Relaxed structures from a DFT study of the reaction Ge-O-H* + ZnEt2 → Ge-O-ZnEt* + C2H6 (next cycle's ligand exchange; following O-H* + GeCl4 → O-GeCl3* + HCl and then O-GeCl3* + H2O → O-GeCl2(OH)* + HCl and then O-GeCl2(OH)* + H2O → O-GeCl(OH)2* + HCl and then O-GeCl(OH)2* + H2O → O-Ge(OH)3* + HCl; the grafted Ge is bonded to one O of the surface) on α-cristobalite SiO2(101) with 4.9 single silanols per nm²

They can include metastable forms, forms that only their symmetry keeps from distorting, and reference structures, such as a clean host or a free molecule. Many lattices were held, and may come from another functional. Learned potentials proposed many of the starting structures, and made any amorphous part.

A slab (2 C, 1 Ge, 22 H, 67 O, 32 Si and 1 Zn atoms), relaxed in r2SCAN+rVV10 with the first 40 atoms held:
125
Lattice="12.8567 0 0 -2.0524 12.6918 0 0 0 27.5" pbc="T T F"
H 7.08 2.814 6
H 3.353 5.987 6
H -0.375 9.16 6
H 8.755 12.333 6
H 1.73 0.184 6.474
H 10.859 3.357 6.474
H 7.132 6.53 6.474
H 3.405 9.703 6.474
O 5.86 1.102 7.332
O 2.133 4.275 7.332
O 11.262 7.448 7.332
O 7.535 10.621 7.332
Si 6.589 2.542 7.355
Si 2.862 5.715 7.355
Si -0.866 8.888 7.355
Si 8.264 12.061 7.355
Si 2.254 0.294 7.843
O 9.266 0.518 7.774
Si 11.383 3.467 7.843
O 5.539 3.691 7.774
Si 7.656 6.64 7.843
O 1.812 6.864 7.774
Si 3.929 9.813 7.843
O 10.942 10.037 7.774
O 0 2.816 7.898
O 9.129 5.989 7.898
O 5.402 9.162 7.898
O 1.675 12.335 7.898
Si 5.232 0.017 8.345
O 2.383 1.84 8.29
Si 1.505 3.19 8.345
O 11.512 5.013 8.29
Si 10.634 6.363 8.345
O 7.785 8.186 8.29
Si 6.907 9.536 8.345
O 4.058 11.358 8.29
O 7.806 2.577 8.414
O 4.078 5.75 8.414
O 0.351 8.923 8.414
O 9.48 12.096 8.414
Si 5.384 4.897 8.846
Si 10.771 11.234 8.843
Si 9.107 1.718 8.854
O 10.41 2.673 8.867
O 6.682 5.855 8.864
Si 1.651 8.066 8.856
O 2.952 9.025 8.864
O -0.776 12.187 8.871
O 5.225 0.616 9.845
O 10.683 7.032 9.808
O 6.936 10.211 9.811
O 1.514 3.781 9.854
O 5.237 4.329 10.348
O 10.491 10.611 10.302
O 8.919 1.145 10.354
O 1.491 7.482 10.355
O 9.327 5.298 11.207
O 5.484 8.563 11.211
Si 4.631 0.452 11.335
Si 0.917 3.59 11.343
Si 10.041 6.75 11.252
Si 6.297 9.96 11.264
O 0.144 2.174 11.439
O 1.752 11.765 11.467
O 8.968 7.905 11.602
O 3.674 1.712 11.664
O -0.093 4.807 11.673
O 5.289 11.16 11.653
O -0.302 10.109 11.838
Si 11.082 10.761 11.795
Si 9.471 1.331 11.869
Si 5.783 4.6 11.85
Si 1.997 7.714 11.88
O 10.931 0.672 12.038
O 7.239 3.952 12.093
O 3.471 7.093 12.115
O 5.908 6.171 12.19
O 2.111 9.284 12.239
O -1.602 12.321 12.178
O 9.611 2.892 12.259
Si 5.011 7.506 12.348
O 5.854 0.512 12.396
Si 12.472 0.994 12.413
O 2.114 3.66 12.437
Si 8.794 4.281 12.357
O 11.207 6.813 12.367
O 7.477 9.945 12.371
Si 1.148 10.575 12.391
Si 8.77 9.045 12.738
Si 3.482 2.872 12.777
O 4.73 3.885 12.837
Si -0.331 5.973 12.777
O 10.079 9.997 12.815
Si 5.092 12.308 12.775
O 8.439 0.575 12.861
O 0.958 6.942 12.854
O 9.015 4.978 13.814
O 5.229 8.18 13.817
O 1.039 10.996 13.925
O -0.163 1.418 13.968
H 9.916 4.933 14.169
O -0.733 5.346 14.222
H 6.137 8.153 14.155
O 8.397 8.345 14.161
O 4.762 11.649 14.233
O 3.317 2.237 14.265
H 8.77 7.472 14.332
H 4.912 10.702 14.341
H 0.27 0.704 14.49
H 3.966 1.545 14.598
H 2.074 5.076 14.73
H -0.063 4.9 14.754
H 3.216 12.458 15.085
O 4.47 0.245 15.382
Ge 0.95 11.914 15.408
O 1.642 0.26 15.576
Zn 1.704 2.138 15.666
C 2.194 5 15.816
H 3.262 4.833 15.984
H 1.948 5.982 16.237
C 1.359 3.875 16.441
H 0.281 4.083 16.399
O 1.062 10.688 16.654
H 0.519 10.928 17.412
H 1.572 3.814 17.514

A slab (2 C, 1 Ge, 22 H, 67 O, 32 Si and 1 Zn atoms), relaxed in r2SCAN+rVV10 with the first 40 atoms held:
125
Lattice="12.8567 0 0 -2.0524 12.6918 0 0 0 27.5" pbc="T T F"
H 7.08 2.814 6
H 3.353 5.987 6
H -0.375 9.16 6
H 8.755 12.333 6
H 1.73 0.184 6.474
H 10.859 3.357 6.474
H 7.132 6.53 6.474
H 3.405 9.703 6.474
O 5.86 1.102 7.332
O 2.133 4.275 7.332
O 11.262 7.448 7.332
O 7.535 10.621 7.332
Si 6.589 2.542 7.355
Si 2.862 5.715 7.355
Si -0.866 8.888 7.355
Si 8.264 12.061 7.355
Si 2.254 0.294 7.843
O 9.266 0.518 7.774
Si 11.383 3.467 7.843
O 5.539 3.691 7.774
Si 7.656 6.64 7.843
O 1.812 6.864 7.774
Si 3.929 9.813 7.843
O 10.942 10.037 7.774
O 0 2.816 7.898
O 9.129 5.989 7.898
O 5.402 9.162 7.898
O 1.675 12.335 7.898
Si 5.232 0.017 8.345
O 2.383 1.84 8.29
Si 1.505 3.19 8.345
O 11.512 5.013 8.29
Si 10.634 6.363 8.345
O 7.785 8.186 8.29
Si 6.907 9.536 8.345
O 4.058 11.358 8.29
O 7.806 2.577 8.414
O 4.078 5.75 8.414
O 0.351 8.923 8.414
O 9.48 12.096 8.414
Si 5.384 4.897 8.845
Si 10.771 11.234 8.842
Si 9.107 1.718 8.854
O 10.41 2.673 8.867
O 6.682 5.855 8.863
Si 1.651 8.065 8.855
O 2.951 9.025 8.865
O -0.776 12.186 8.871
O 5.217 0.608 9.849
O 10.685 7.034 9.807
O 6.938 10.212 9.81
O 1.518 3.784 9.852
O 5.24 4.327 10.347
O 10.49 10.612 10.302
O 8.918 1.146 10.354
O 1.493 7.477 10.353
O 9.335 5.302 11.209
O 5.484 8.574 11.217
Si 4.638 0.463 11.347
Si 0.926 3.594 11.343
Si 10.047 6.753 11.254
Si 6.301 9.967 11.266
O 0.16 2.175 11.441
O 1.758 11.779 11.512
O 8.975 7.908 11.605
O 3.684 1.726 11.672
O -0.088 4.808 11.671
O 5.298 11.17 11.655
Si 5.793 4.603 11.846
O -0.295 10.109 11.824
Si 11.088 10.763 11.792
Si 9.482 1.333 11.864
Si 2.004 7.711 11.876
O 10.944 0.674 12.02
O 7.247 3.952 12.087
O 3.477 7.09 12.112
O 5.922 6.177 12.174
O 2.118 9.281 12.231
O -1.592 12.321 12.174
O 9.622 2.894 12.253
Si 5.018 7.505 12.346
O 5.872 0.532 12.392
Si 12.481 0.994 12.41
O 2.123 3.677 12.436
Si 8.802 4.281 12.356
O 11.216 6.818 12.367
O 7.484 9.95 12.371
Si 1.149 10.567 12.4
Si 8.776 9.05 12.739
Si 3.49 2.888 12.783
O 4.739 3.901 12.84
Si -0.325 5.973 12.776
O 10.088 9.999 12.815
Si 5.103 12.321 12.775
O 8.457 0.577 12.863
O 0.965 6.944 12.856
O 9.019 4.974 13.814
O 5.234 8.165 13.821
O -0.168 1.414 13.966
O 1.019 10.929 13.952
H 9.917 4.924 14.175
O -0.725 5.349 14.223
H 6.143 8.136 14.158
O 8.4 8.354 14.163
O 4.757 11.666 14.231
O 3.324 2.263 14.273
H 8.784 7.489 14.347
H 4.977 10.737 14.371
H 0.281 0.705 14.485
H 3.963 1.557 14.599
H -0.066 4.871 14.74
H 2.077 5.089 14.773
H 3.217 12.471 15.088
O 4.461 0.256 15.357
Ge 0.953 11.911 15.409
O 1.652 0.262 15.535
Zn 1.707 2.133 15.672
C 2.186 4.995 15.86
H 3.251 4.825 16.037
H 1.934 5.969 16.296
H 0.266 4.07 16.404
H 1.192 9.87 16.378
C 1.344 3.861 16.457
O 1.074 10.761 16.724
H 1.542 3.784 17.532

A slab (2 C, 1 Ge, 22 H, 67 O, 32 Si and 1 Zn atoms), relaxed in r2SCAN+rVV10 with the first 40 atoms held:
125
Lattice="12.8567 0 0 -2.0524 12.6918 0 0 0 27.5" pbc="T T F"
H 7.08 2.814 6
H 3.353 5.987 6
H -0.375 9.16 6
H 8.755 12.333 6
H 1.73 0.184 6.474
H 10.859 3.357 6.474
H 7.132 6.53 6.474
H 3.405 9.703 6.474
O 5.86 1.102 7.332
O 2.133 4.275 7.332
O 11.262 7.448 7.332
O 7.535 10.621 7.332
Si 6.589 2.542 7.355
Si 2.862 5.715 7.355
Si -0.866 8.888 7.355
Si 8.264 12.061 7.355
Si 2.254 0.294 7.843
O 9.266 0.518 7.774
Si 11.383 3.467 7.843
O 5.539 3.691 7.774
Si 7.656 6.64 7.843
O 1.812 6.864 7.774
Si 3.929 9.813 7.843
O 10.942 10.037 7.774
O 0 2.816 7.898
O 9.129 5.989 7.898
O 5.402 9.162 7.898
O 1.675 12.335 7.898
Si 5.232 0.017 8.345
O 2.383 1.84 8.29
Si 1.505 3.19 8.345
O 11.512 5.013 8.29
Si 10.634 6.363 8.345
O 7.785 8.186 8.29
Si 6.907 9.536 8.345
O 4.058 11.358 8.29
O 7.806 2.577 8.414
O 4.078 5.75 8.414
O 0.351 8.923 8.414
O 9.48 12.096 8.414
Si 9.104 1.721 8.849
Si 5.381 4.895 8.849
O 10.411 2.671 8.868
O 6.682 5.851 8.864
Si 1.651 8.062 8.851
O 2.951 9.021 8.866
Si 10.777 11.238 8.855
O -0.774 12.192 8.868
O 5.235 0.635 9.837
O 1.539 3.805 9.839
O 10.676 7.011 9.819
O 6.922 10.196 9.819
O 8.888 1.158 10.347
O 5.213 4.322 10.349
O 1.47 7.436 10.33
O 10.548 10.676 10.352
O 9.273 5.288 11.209
O 5.497 8.511 11.215
Si 4.615 0.418 11.312
O 0.135 2.132 11.3
Si 0.907 3.559 11.299
Si 10.021 6.724 11.258
Si 6.284 9.925 11.272
O 1.753 11.713 11.348
O -0.131 4.752 11.636
O 8.979 7.901 11.614
O 3.631 1.65 11.665
O 5.263 11.112 11.671
Si 1.984 7.667 11.849
Si 9.426 1.332 11.862
Si 5.732 4.549 11.866
Si 11.079 10.815 11.878
O 10.893 0.679 12.009
O -0.307 10.175 11.999
O 7.195 3.903 12.094
O 3.456 7.046 12.083
O 5.872 6.115 12.235
O 2.098 9.237 12.168
O 9.584 2.889 12.285
O -1.65 12.371 12.319
O 5.817 0.453 12.395
Si 12.422 1.048 12.364
O 2.064 3.597 12.43
Si 8.74 4.269 12.357
O 11.184 6.737 12.381
Si 4.99 7.465 12.351
O 7.465 9.925 12.375
Si 1.216 10.575 12.379
O 8.4 0.567 12.845
Si 3.424 2.794 12.795
O 4.679 3.809 12.837
Si -0.335 5.912 12.752
O 0.946 6.891 12.827
Si 8.762 9.037 12.752
O 10.052 10.009 12.836
Si 5.07 12.272 12.784
O 8.94 4.978 13.814
O 5.166 8.157 13.815
O -0.264 1.675 13.876
O 1.4 11.046 13.883
H 12.188 2.539 14.029
H 9.829 4.939 14.191
O -0.668 5.216 14.189
H 6.065 8.159 14.175
O 8.392 8.324 14.168
O 3.199 2.16 14.27
H 8.722 7.429 14.31
H 4.76 10.686 14.344
O 4.817 11.647 14.267
H 3.892 1.552 14.669
H 0.04 5.132 14.84
H 1.94 4.724 14.958
H 3.318 12.608 15.183
Ge 1.15 11.813 15.44
O 4.538 0.319 15.492
Zn 1.408 1.726 15.588
O -0.345 12.597 15.631
C 1.846 4.584 16.043
H -0.123 3.637 16.213
C 0.932 3.412 16.424
H 2.868 4.414 16.391
H 1.522 5.539 16.48
O 1.463 10.502 16.566
H 0.977 10.643 17.386
H 0.964 3.271 17.51

A slab (2 C, 1 Ge, 22 H, 67 O, 32 Si and 1 Zn atoms), relaxed in r2SCAN+rVV10 with the first 40 atoms held:
125
Lattice="12.8567 0 0 -2.0524 12.6918 0 0 0 27.5" pbc="T T F"
H 7.08 2.814 6
H 3.353 5.987 6
H -0.375 9.16 6
H 8.755 12.333 6
H 1.73 0.184 6.474
H 10.859 3.357 6.474
H 7.132 6.53 6.474
H 3.405 9.703 6.474
O 5.86 1.102 7.332
O 2.133 4.275 7.332
O 11.262 7.448 7.332
O 7.535 10.621 7.332
Si 6.589 2.542 7.355
Si 2.862 5.715 7.355
Si -0.866 8.888 7.355
Si 8.264 12.061 7.355
Si 2.254 0.294 7.843
O 9.266 0.518 7.774
Si 11.383 3.467 7.843
O 5.539 3.691 7.774
Si 7.656 6.64 7.843
O 1.812 6.864 7.774
Si 3.929 9.813 7.843
O 10.942 10.037 7.774
O 0 2.816 7.898
O 9.129 5.989 7.898
O 5.402 9.162 7.898
O 1.675 12.335 7.898
Si 5.232 0.017 8.345
O 2.383 1.84 8.29
Si 1.505 3.19 8.345
O 11.512 5.013 8.29
Si 10.634 6.363 8.345
O 7.785 8.186 8.29
Si 6.907 9.536 8.345
O 4.058 11.358 8.29
O 7.806 2.577 8.414
O 4.078 5.75 8.414
O 0.351 8.923 8.414
O 9.48 12.096 8.414
Si 5.384 4.897 8.846
Si 10.771 11.234 8.842
Si 9.107 1.717 8.854
O 10.41 2.673 8.867
O 6.682 5.855 8.863
Si 1.652 8.066 8.856
O 2.952 9.025 8.865
O -0.776 12.186 8.871
O 5.226 0.618 9.845
O 10.681 7.031 9.809
O 6.937 10.212 9.811
O 1.517 3.781 9.854
O 5.238 4.326 10.347
O 10.488 10.611 10.301
O 8.92 1.141 10.353
O 1.492 7.482 10.356
O 9.328 5.301 11.216
O 5.491 8.563 11.214
Si 4.636 0.452 11.336
Si 0.92 3.589 11.342
Si 10.043 6.751 11.257
Si 6.301 9.961 11.265
O 0.148 2.173 11.438
O 1.762 11.762 11.468
O 8.974 7.908 11.61
O 3.674 1.708 11.668
O -0.089 4.806 11.67
O 5.292 11.159 11.655
Si 5.786 4.595 11.849
O -0.296 10.107 11.819
Si 11.088 10.762 11.79
Si 9.476 1.328 11.866
Si 2.001 7.711 11.88
O 10.937 0.668 12.034
O 7.241 3.947 12.093
O 3.476 7.092 12.111
O 5.912 6.167 12.186
O 2.115 9.281 12.241
O -1.592 12.321 12.171
O 9.615 2.889 12.252
Si 5.016 7.502 12.348
O 5.861 0.516 12.393
Si 12.477 0.991 12.41
O 2.117 3.66 12.438
Si 8.796 4.276 12.359
O 11.213 6.814 12.369
O 7.483 9.951 12.37
Si 1.15 10.571 12.384
Si 8.777 9.054 12.741
Si 3.484 2.87 12.779
O 4.733 3.883 12.837
Si -0.327 5.971 12.777
O 10.088 10.001 12.815
Si 5.096 12.309 12.775
O 8.447 0.572 12.861
O 0.964 6.938 12.854
O 9.017 4.959 13.822
O 5.233 8.171 13.819
O 1.022 10.988 13.919
O -0.16 1.411 13.966
H 9.918 4.915 14.175
O -0.728 5.341 14.221
H 6.14 8.144 14.159
O 8.399 8.368 14.17
O 4.759 11.653 14.232
O 3.319 2.236 14.268
H 4.924 10.71 14.35
H 8.807 7.518 14.374
H 0.281 0.7 14.489
H 3.964 1.536 14.597
H -0.058 4.89 14.748
H 2.07 5.078 14.736
H 3.21 12.451 15.077
O 4.464 0.236 15.375
Ge 0.943 11.905 15.401
O 1.638 0.254 15.572
Zn 1.705 2.132 15.663
C 2.184 5 15.824
H 3.251 4.839 15.998
H 1.928 5.979 16.245
C 1.351 3.868 16.44
H 0.272 4.073 16.396
O 1.053 10.674 16.643
H 0.56 10.939 17.427
H 1.56 3.804 17.514

A slab (2 C, 1 Ge, 22 H, 67 O, 32 Si and 1 Zn atoms), relaxed in r2SCAN+rVV10 with the first 40 atoms held:
125
Lattice="12.8567 0 0 -2.0524 12.6918 0 0 0 27.5" pbc="T T F"
H 7.08 2.814 6
H 3.353 5.987 6
H -0.375 9.16 6
H 8.755 12.333 6
H 1.73 0.184 6.474
H 10.859 3.357 6.474
H 7.132 6.53 6.474
H 3.405 9.703 6.474
O 5.86 1.102 7.332
O 2.133 4.275 7.332
O 11.262 7.448 7.332
O 7.535 10.621 7.332
Si 6.589 2.542 7.355
Si 2.862 5.715 7.355
Si -0.866 8.888 7.355
Si 8.264 12.061 7.355
Si 2.254 0.294 7.843
O 9.266 0.518 7.774
Si 11.383 3.467 7.843
O 5.539 3.691 7.774
Si 7.656 6.64 7.843
O 1.812 6.864 7.774
Si 3.929 9.813 7.843
O 10.942 10.037 7.774
O 0 2.816 7.898
O 9.129 5.989 7.898
O 5.402 9.162 7.898
O 1.675 12.335 7.898
Si 5.232 0.017 8.345
O 2.383 1.84 8.29
Si 1.505 3.19 8.345
O 11.512 5.013 8.29
Si 10.634 6.363 8.345
O 7.785 8.186 8.29
Si 6.907 9.536 8.345
O 4.058 11.358 8.29
O 7.806 2.577 8.414
O 4.078 5.75 8.414
O 0.351 8.923 8.414
O 9.48 12.096 8.414
Si 9.106 1.722 8.848
Si 10.775 11.238 8.847
O 10.412 2.673 8.867
Si 5.379 4.892 8.853
O 6.681 5.85 8.864
Si 1.649 8.065 8.852
O 2.953 9.02 8.868
O -0.773 12.188 8.871
O 5.248 0.625 9.837
O 1.551 3.82 9.831
O 10.695 7.007 9.822
O 6.916 10.171 9.833
O 8.91 1.161 10.349
O 5.21 4.303 10.345
O 1.446 7.48 10.345
O 10.518 10.667 10.335
O 9.292 5.275 11.192
Si 4.668 0.421 11.327
O 0.216 2.099 11.283
Si 0.955 3.544 11.299
Si 10.049 6.704 11.262
O 5.55 8.516 11.33
Si 6.332 9.932 11.319
O 1.856 11.683 11.414
O 9.015 7.881 11.634
O 3.645 1.623 11.654
O -0.113 4.705 11.659
O 5.339 11.133 11.727
Si -1.744 10.785 11.831
Si 9.471 1.337 11.855
Si 5.739 4.51 11.865
Si 1.994 7.65 11.859
O -0.266 10.146 11.857
O 10.947 0.69 11.987
O 3.464 7.011 12.009
O 7.216 3.875 12.059
O 5.874 6.076 12.231
Si 12.484 1.019 12.331
O 9.629 2.895 12.281
Si 8.752 4.257 12.337
O 2.102 9.204 12.286
O -1.595 12.335 12.295
O 5.885 0.494 12.384
O 2.114 3.6 12.419
O 11.21 6.694 12.392
Si 4.983 7.418 12.382
O 7.55 9.932 12.386
Si 1.215 10.55 12.368
Si 3.446 2.741 12.823
O 4.716 3.749 12.848
Si -0.309 5.872 12.766
O 0.973 6.849 12.837
Si 8.829 9.023 12.771
O 10.136 9.983 12.839
Si 5.12 12.301 12.831
O 8.475 0.577 12.86
O 8.924 4.979 13.794
O -0.178 1.607 13.861
O 5.003 7.982 13.899
O 1.115 11.048 13.893
H 12.102 2.341 14.108
O 3.227 2.053 14.247
H 9.809 4.954 14.18
O -0.641 5.205 14.22
O 8.532 8.327 14.207
H 5.818 8.357 14.249
H 8.654 7.371 14.257
O 4.863 11.665 14.287
H 0.075 4.97 14.819
H 4.208 12.146 14.828
H 4.402 1.059 14.978
Zn 1.696 2.187 15.314
Ge 1.346 11.821 15.426
O 4.73 0.248 15.456
O 1.943 0.086 15.824
H -0.865 12.241 16.092
H -0.43 3.254 16.22
H 1.856 9.776 16.295
C 0.597 3.153 16.595
H 0.978 4.176 16.72
O 1.48 10.589 16.652
H 0.143 1.454 17.897
C 0.564 2.462 17.965
H 1.565 2.362 18.392
H -0.046 3.016 18.687
